Compound & Space group & Method & Remark & Result \\
\hline
orthorhombic PtPbSeTe & Pmn2$_{1}$ & rVV10 & without LO-TO splitting & highest phonon wavenumber at q = 0 (without LO–TO splitting) 201 1/cm \\
In2Ga2PSb3 & P3m1 & PET-MAD-S 1.6 (machine-learned potential) & - & lowest ω$_{opt}$(Γ) (< 0 if imaginary) 32.81 1/cm \\